Simulation summary

A-type La2O3, Zr–vacancy defect pair (ZrLa–VO), lowest formation energy configuration for each q by HSE06 hybrid DFT (remark: not checked against measurements) => hydrostatic strain-induced shift in formation energy for charge state q = +3 at ΔV/V = -1.5%, with EF at the valence band maximum -28 meV, hydrostatic strain-induced shift in formation energy for charge state q = +3 at ΔV/V = +1.5%, with EF at the valence band maximum 6 meV, ΔE_form (-2% biaxial strain, (001) plane, q = +3, EF at VBM) -198 meV, ΔE_form (+2% biaxial strain, (001) plane, q = +3, EF at VBM) 367 meV, formation enthalpy change of the defect in charge state +3 with uniaxial loading along [100] to -1% strain, preferred orientation, Fermi energy at the valence-band edge 64 meV, formation enthalpy change of the defect in charge state +3 with uniaxial loading along [100] to +1% strain, preferred orientation, Fermi energy at the valence-band edge 53 meV
HfSiO4 (space group I41/amd, no. 141), Ti–vacancy defect pair (TiHf–VHf), lowest formation energy configuration for each q by HSE06 hybrid DFT (remark: not checked against measurements) => hydrostatic strain-induced shift in formation energy for charge state q = -2 at ΔV/V = -1.5%, with EF at the valence band maximum -13 meV, hydrostatic strain-induced shift in formation energy for charge state q = -2 at ΔV/V = +1.5%, with EF at the valence band maximum -71 meV, ΔE_form (-2% biaxial strain, (001) plane, q = -2, EF at VBM) -286 meV, ΔE_form (+2% biaxial strain, (001) plane, q = -2, EF at VBM) -284 meV, formation enthalpy change of the defect in charge state -2 with uniaxial loading along [100] to -1% strain, preferred orientation, Fermi energy at the valence-band edge -102 meV, formation enthalpy change of the defect in charge state -2 with uniaxial loading along [100] to +1% strain, preferred orientation, Fermi energy at the valence-band edge -91 meV
rhombohedral LaAlO3 (space group R-3c), Hf on Al's site next to N on O's site, in its lowest form at each charge by HSE06 hybrid DFT (remark: rough, as the host's stress is far from linear; not checked against measurements) => change in defect formation energy at -1.5% volumetric strain under hydrostatic deformation, charge state 0 347 meV, change in defect formation energy at +1.5% volumetric strain under hydrostatic deformation, charge state 0 -330 meV, formation energy at +2% (001) biaxial strain relative to the unstrained crystal, q = 0 -685 meV, change in defect formation energy at -1% strain under uniaxial stress along [100] for charge state 0, most favorable orientation 16 meV, change in defect formation energy at +1% strain under uniaxial stress along [100] for charge state 0, most favorable orientation -110 meV
monoclinic HfO2 (space group P21/c, no. 14), N–Sc defect pair (NO–ScHf), lowest formation energy configuration for each q by HSE06 hybrid DFT (remark: the pair may not be bound; not checked against measurements) => hydrostatic strain-induced shift in formation energy for charge state q = -2 at ΔV/V = -1.5%, with EF at the valence band maximum 99 meV, hydrostatic strain-induced shift in formation energy for charge state q = -2 at ΔV/V = +1.5%, with EF at the valence band maximum -62 meV, ΔE_form (-2% biaxial strain, (001) plane, q = -2, EF at VBM) 275 meV, ΔE_form (+2% biaxial strain, (001) plane, q = -2, EF at VBM) -179 meV, ΔEf (q = -2, EF = E_VBM) at -1% strain under uniaxial stress along [100] 106 meV, ΔEf (q = -2, EF = E_VBM) at +1% strain under uniaxial stress along [100] -100 meV
rutile GeO2, substitutional Sc impurity at the Ge site (ScGe), lowest formation energy configuration for each q by HSE06 hybrid DFT (remark: the supercell may bias an open shell's anisotropy; not checked against measurements) => change in defect formation energy at -1.5% volumetric strain under hydrostatic deformation, charge state 0 227 meV, change in defect formation energy at +1.5% volumetric strain under hydrostatic deformation, charge state 0 -219 meV, formation energy at -2% (001) biaxial strain relative to the unstrained crystal, q = 0 355 meV, formation energy at +2% (001) biaxial strain relative to the unstrained crystal, q = 0 -283 meV, change in defect formation energy at -1% strain under uniaxial stress along [100], charge state 0 42 meV, change in defect formation energy at +1% strain under uniaxial stress along [100], charge state 0 -45 meV
zinc-blende GaAs, C–Ga defect pair (CAs–GaAs), lowest formation energy configuration for each q by HSE06 hybrid DFT (remark: the spin is unsure) => hydrostatic strain-induced shift in formation energy for charge state q = -1 at ΔV/V = -1.5%, with EF at the valence band maximum -134 meV, hydrostatic strain-induced shift in formation energy for charge state q = -1 at ΔV/V = +1.5%, with EF at the valence band maximum 120 meV, formation energy shift for q = -1 at EF = EV under -2% in-plane biaxial strain on (001), energetically preferred orientation -410 meV, formation energy shift for q = -1 at EF = EV under +2% in-plane biaxial strain on (001), energetically preferred orientation -61 meV, formation enthalpy change of the defect in charge state -1 with uniaxial loading along [110] to -1% strain, preferred orientation, Fermi energy at the valence-band edge -168 meV, formation enthalpy change of the defect in charge state -1 with uniaxial loading along [110] to +1% strain, preferred orientation, Fermi energy at the valence-band edge -9 meV
alpha-quartz SiO2 (space group P3221, no. 154), Al–Al defect pair (AlSi–AlSi), lowest formation energy configuration for each q by HSE06 hybrid DFT (remark: not checked against measurements) => change in defect formation energy at -1.5% volumetric strain under hydrostatic deformation, charge state 0 80 meV, change in defect formation energy at +1.5% volumetric strain under hydrostatic deformation, charge state 0 -80 meV, formation energy at -2% (001) biaxial strain relative to the unstrained crystal, q = 0 281 meV, formation energy at +2% (001) biaxial strain relative to the unstrained crystal, q = 0 -289 meV, change in defect formation energy at -1% strain under uniaxial stress along [100] for charge state 0, most favorable orientation 28 meV, change in defect formation energy at +1% strain under uniaxial stress along [100] for charge state 0, most favorable orientation -96 meV
4H-SiC (space group P63mc, no. 186), Al–Cl defect pair (AlSi–ClC), lowest formation energy configuration for each q by HSE06 hybrid DFT (remark: not checked against measurements) => hydrostatic strain-induced shift in formation energy for charge state q = +1 at ΔV/V = -1.5%, with EF at the valence band maximum 301 meV, hydrostatic strain-induced shift in formation energy for charge state q = +1 at ΔV/V = +1.5%, with EF at the valence band maximum -297 meV, ΔE_form (-2% biaxial strain, (001) plane, q = +1, EF at VBM) 894 meV, ΔE_form (+2% biaxial strain, (001) plane, q = +1, EF at VBM) -749 meV, formation enthalpy change of the defect in charge state +1 with uniaxial loading along [100] to -1% strain, preferred orientation, Fermi energy at the valence-band edge 213 meV, formation enthalpy change of the defect in charge state +1 with uniaxial loading along [100] to +1% strain, preferred orientation, Fermi energy at the valence-band edge -141 meV
wurtzite ZnO (space group P63mc), N on O's site next to S on O's site, in its lowest form at each charge by HSE06 hybrid DFT (remark: not checked against measurements) => hydrostatic strain-induced shift in formation energy for charge state q = -1 at ΔV/V = -1.5%, with EF at the valence band maximum 179 meV, hydrostatic strain-induced shift in formation energy for charge state q = -1 at ΔV/V = +1.5%, with EF at the valence band maximum -176 meV, ΔE_form (-2% biaxial strain, (001) plane, q = -1, EF at VBM) 223 meV, ΔE_form (+2% biaxial strain, (001) plane, q = -1, EF at VBM) -233 meV, formation enthalpy change of the defect in charge state -1 with uniaxial loading along [100] to -1% strain, preferred orientation, Fermi energy at the valence-band edge 11 meV, formation enthalpy change of the defect in charge state -1 with uniaxial loading along [100] to +1% strain, preferred orientation, Fermi energy at the valence-band edge -56 meV
sapphire (Al2O3), C–Mg defect pair (CO–MgAl), lowest formation energy configuration for each q by HSE06 hybrid DFT (remark: the supercell may bias an open shell's anisotropy; not checked against measurements) => change in defect formation energy at -1.5% volumetric strain under hydrostatic deformation, charge state 0 228 meV, change in defect formation energy at +1.5% volumetric strain under hydrostatic deformation, charge state 0 -228 meV, formation energy at +2% (001) biaxial strain relative to the unstrained crystal, q = 0 -599 meV, change in defect formation energy at -1% strain under uniaxial stress along [100] for charge state 0, most favorable orientation 71 meV, change in defect formation energy at +1% strain under uniaxial stress along [100] for charge state 0, most favorable orientation -150 meV
BN (space group F-43m, no. 216), Si–vacancy defect pair (SiB–VN), lowest formation energy configuration for each q by HSE06 hybrid DFT (remark: not checked against measurements) => hydrostatic strain-induced shift in formation energy for charge state q = +2 at ΔV/V = -1.5%, with EF at the valence band maximum 190 meV, hydrostatic strain-induced shift in formation energy for charge state q = +2 at ΔV/V = +1.5%, with EF at the valence band maximum -193 meV, formation energy shift for q = +2 at EF = EV under -2% in-plane biaxial strain on (001), energetically preferred orientation 566 meV, formation energy shift for q = +2 at EF = EV under +2% in-plane biaxial strain on (001), energetically preferred orientation -72 meV, formation enthalpy change of the defect in charge state +2 with uniaxial loading along [110] to -1% strain, preferred orientation, Fermi energy at the valence-band edge 150 meV, formation enthalpy change of the defect in charge state +2 with uniaxial loading along [110] to +1% strain, preferred orientation, Fermi energy at the valence-band edge -61 meV
ZrSiO4 (space group I41/amd, no. 141), N–P defect pair (NO–PSi), lowest formation energy configuration for each q by HSE06 hybrid DFT (remark: not checked against measurements) => change in defect formation energy at -1.5% volumetric strain under hydrostatic deformation, charge state 0 -10 meV, change in defect formation energy at +1.5% volumetric strain under hydrostatic deformation, charge state 0 7 meV, formation energy at -2% (001) biaxial strain relative to the unstrained crystal, q = 0 38 meV, formation energy at +2% (001) biaxial strain relative to the unstrained crystal, q = 0 -62 meV, change in defect formation energy at -1% strain under uniaxial stress along [100] for charge state 0, most favorable orientation 6 meV, change in defect formation energy at +1% strain under uniaxial stress along [100] for charge state 0, most favorable orientation -18 meV
baddeleyite (ZrO2), Sr–vacancy defect pair (SrZr–VO), lowest formation energy configuration for each q by HSE06 hybrid DFT (remark: not checked against measurements) => change in defect formation energy at -1.5% volumetric strain under hydrostatic deformation, charge state 0 148 meV, change in defect formation energy at +1.5% volumetric strain under hydrostatic deformation, charge state 0 -160 meV, formation energy at -2% (001) biaxial strain relative to the unstrained crystal, q = 0 259 meV, formation energy at +2% (001) biaxial strain relative to the unstrained crystal, q = 0 -316 meV, change in defect formation energy at -1% strain under uniaxial stress along [100], charge state 0 32 meV, change in defect formation energy at +1% strain under uniaxial stress along [100], charge state 0 -44 meV
cubic Y2O3 (space group Ia-3, no. 206), Ge–H defect pair (Ge_Y–H_i), lowest formation energy configuration for each q by HSE06 hybrid DFT (remark: the pair may not be bound; not checked against measurements) => hydrostatic strain-induced shift in formation energy for charge state q = -2 at ΔV/V = -1.5%, with EF at the valence band maximum 150 meV, hydrostatic strain-induced shift in formation energy for charge state q = -2 at ΔV/V = +1.5%, with EF at the valence band maximum -155 meV, formation energy shift for q = -2 at EF = EV under -2% in-plane biaxial strain on (001), energetically preferred orientation 101 meV, formation energy shift for q = -2 at EF = EV under +2% in-plane biaxial strain on (001), energetically preferred orientation -383 meV, formation enthalpy change of the defect in charge state -2 with uniaxial loading along [110] to -1% strain, preferred orientation, Fermi energy at the valence-band edge -21 meV, formation enthalpy change of the defect in charge state -2 with uniaxial loading along [110] to +1% strain, preferred orientation, Fermi energy at the valence-band edge -94 meV
wurtzite AlN, O–S defect pair (ON–SN), lowest formation energy configuration for each q by HSE06 hybrid DFT (remark: not checked against measurements) => change in defect formation energy at -1.5% volumetric strain under hydrostatic deformation, charge state 0 337 meV, change in defect formation energy at +1.5% volumetric strain under hydrostatic deformation, charge state 0 -331 meV, formation energy at -2% (001) biaxial strain relative to the unstrained crystal, q = 0 561 meV, formation energy at +2% (001) biaxial strain relative to the unstrained crystal, q = 0 -625 meV, change in defect formation energy at -1% strain under uniaxial stress along [100] for charge state 0, most favorable orientation 58 meV, change in defect formation energy at +1% strain under uniaxial stress along [100] for charge state 0, most favorable orientation -164 meV